crystal & symmetry & case & functional & remark & result \\
\hline
TiIr2Al8 & Immm & - & DFT-r2SCAN & doubtful: the average over energy may be far from the value at the Fermi level itself, and can even change the other way & density of states within about 0.4 eV of the Fermi level 0.319 states/eV per atom \\
Ga$_2$AgRh$_2$ & P4/mbm, tetragonal & - & DFT-HSE06 & - & density of states within about 0.4 eV of the Fermi level 0.301 states/eV per atom \\
Co$_4$LaCa & F$\bar{4}$3m, cubic & - & DFT-HSE06 & doubtful: the run may have ended in a false, metastable or unconverged electronic or spin state & density of states within about 0.4 eV of the Fermi level 0.637 states/eV per atom; spin polarisation near the Fermi level -66.35 %; largest spin moment on one atom 1.563 μB \\
FeTiAs & P$\bar{6}$2m, hexagonal & - & DFT-HSE06 & - & density of states within about 0.4 eV of the Fermi level 0.363 states/eV per atom \\
Sn3GeSi12 & Cm & Ga substituting for Sn (next to 3 Si and 1 Sn), 1 in 9 & DFT-PBEsol & doubtful: the average over energy may be far from the value at the Fermi level itself, and can even change the other way & density of states within about 0.4 eV of the Fermi level 0.099 states/eV per atom \\
CuRu$_5$W$_2$ & Amm2, orthorhombic & - & N12 & - & density of states within about 0.4 eV of the Fermi level 0.802 states/eV per atom \\
Ir$_{13}$Ag$_2$Ta$_{12}$ & Fmm2, orthorhombic & dopant pair: middle & DFT-HSE06 & - & density of states within about 0.4 eV of the Fermi level 0.525 states/eV per atom \\
AlB2-type ScB2 & - & sodium substitutional on scandium, 1-in-8 replacement & optB88-vdW & - & density of states within about 0.4 eV of the Fermi level 0.250 states/eV per atom \\
Ni$_4$CoSi$_{10}$ & C2/m, monoclinic & Sb$_\text{Si}$ center (site 1 of 5), 1 of 30 replaced & r2SCAN+SOC & - & density of states within about 0.4 eV of the Fermi level 0.227 states/eV per atom \\
Ti2WCu4Al & P21/m & - & DFT-r2SCAN & - & density of states within about 0.4 eV of the Fermi level 0.609 states/eV per atom \\
Ni$_5$CoSi$_6$ & Pmm2, orthorhombic & Ni$_\text{Co}$ (q = 0) center, 48-atom simulation cell & DFT-PBEsol & - & density of states within about 0.4 eV of the Fermi level 0.267 states/eV per atom \\
V6CoRh & Pm-3 & - & DFT (LDA) & - & density of states within about 0.4 eV of the Fermi level 1.056 states/eV per atom \\
ruthenium(IV) oxide & Pa$\bar{3}$, cubic & Rh$_\text{Ru}$ center, 1 of 8 replaced & r2SCAN+D3(BJ)-ATM & - & density of states within about 0.4 eV of the Fermi level 0.461 states/eV per atom \\
Ti$_3$Zr$_3$Ge$_2$Si & P31m, trigonal & As$_\text{Ge}$ center, 1 of 12 replaced & DFT-r2SCAN & - & density of states within about 0.4 eV of the Fermi level 0.632 states/eV per atom \\
Ga$_2$NiSc$_6$ & P$\bar{6}$2m, hexagonal & V$_\text{Sc}$ (q = 0) center (13-fold site), 27-atom simulation cell & DFT-HSE06 & - & density of states within about 0.4 eV of the Fermi level 0.626 states/eV per atom; spin polarisation near the Fermi level 27.36 %; largest spin moment on one atom 0.363 μB \\
TaVSi & P-62m & - & DFT-HSE06 & - & density of states within about 0.4 eV of the Fermi level 0.176 states/eV per atom; spin polarisation near the Fermi level -17.76 %; largest spin moment on one atom 1.548 μB \\
Al$_4$PdY$_5$ & P4/mmm, tetragonal & Y$_\text{Al}$ (q = 0) center (8-fold site), 40-atom simulation cell & DFT-r2SCAN & - & density of states within about 0.4 eV of the Fermi level 0.593 states/eV per atom \\
Al$_3$Cu$_3$Pt$_4$ & P1, triclinic & V$_\text{Pt}$ (q = 0) center (next to 3 Al, 5 Cu and 3 Pt), 30-atom simulation cell & r2SCAN+SOC & - & density of states within about 0.4 eV of the Fermi level 0.379 states/eV per atom \\
MnFe3N4 & I-42m & Cr substituting for Mn, 1 in 4 & r2SCAN+rVV10 & doubtful: the cells may be in different spin or electronic states, so their differences needn't come from the stated change & density of states within about 0.4 eV of the Fermi level 0.538 states/eV per atom; net spin moment of the cell 8.966 μB; largest spin moment on one atom 2.692 μB \\
Ga$_2$ZnY$_3$ & P$\bar{3}$m1, trigonal & Y$_\text{Zn}$ (q = 0) center, 36-atom simulation cell & r2SCAN+rVV10 & - & density of states within about 0.4 eV of the Fermi level 0.654 states/eV per atom \\
Au$_2$Ti & I4/mmm, tetragonal & Sr$_\text{Ti}$ center, 1 of 9 replaced & DFT-PBEsol & - & density of states within about 0.4 eV of the Fermi level 0.639 states/eV per atom; spin polarisation near the Fermi level 16.20 %; net spin moment of the cell 1.783 μB; largest spin moment on one atom 0.270 μB \\
Sn$_2$GaNb$_5$ & C2/c, monoclinic & V$_\text{Nb}$ (q = 0) center (15-fold site), 32-atom simulation cell & DFT-HSE06 & - & density of states within about 0.4 eV of the Fermi level 0.487 states/eV per atom \\
Sn$_4$Ag$_9$Au$_3$ & P3m1, trigonal & Pd$_\text{Ag}$ center (site 4 of 9), dopant: Pd, 11.1% & DFT-PBEsol & - & density of states within about 0.4 eV of the Fermi level 0.345 states/eV per atom \\
SbAs$_3$Te$_3$ & Cm, monoclinic & - & r2SCAN+D3(BJ) & - & density of states within about 0.4 eV of the Fermi level 0.151 states/eV per atom \\
FeHfB$_4$ & Cmmm, orthorhombic & V$_\text{B}$ (q = 0) center (site 3 of 3), 24-atom simulation cell & DFT-PBEsol & - & density of states within about 0.4 eV of the Fermi level 0.368 states/eV per atom \\
Ba2TiFeO6 & Fm-3m & neutral Ti vacancy, 40-atom cell & DFT-HSE06 & - & density of states within about 0.4 eV of the Fermi level 0.154 states/eV per atom; spin polarisation near the Fermi level -30.37 %; net spin moment of the cell 12.03 μB; largest spin moment on one atom 2.991 μB \\
IrZrHf$_2$N & Cmcm, orthorhombic & Ru$_\text{Ir}$ center, 1 of 6 replaced & r2SCAN+SOC & - & density of states within about 0.4 eV of the Fermi level 0.463 states/eV per atom \\
Ag$_5$Au$_4$Pd & P4/mmm, tetragonal & - & r2SCAN+SOC & - & density of states within about 0.4 eV of the Fermi level 0.309 states/eV per atom \\
indium bismuthide & P4/nmm, tetragonal & Mn$_\text{In}$ center, 1 of 16 replaced & DFT-r2SCAN & doubtful & density of states within about 0.4 eV of the Fermi level 0.358 states/eV per atom \\
MoNbTa$_2$B$_4$ & Amm2, orthorhombic & H$_\text{i}$ (q = 0) center, 24-atom simulation cell & DFT-HSE06 & - & density of states within about 0.4 eV of the Fermi level 0.263 states/eV per atom \\
La$_8$As$_3$PSe$_4$ & R$\bar{3}$m, rhombohedral & Hf$_\text{La}$ center (next to 2 As, 1 P and 3 Se), 1 of 16 replaced & vdW-DF-cx & - & density of states within about 0.4 eV of the Fermi level 0.444 states/eV per atom \\
ZnRh$_5$Sc$_2$B$_2$ & P4/mbm, tetragonal & - & DFT-r2SCAN & - & density of states within about 0.4 eV of the Fermi level 0.353 states/eV per atom \\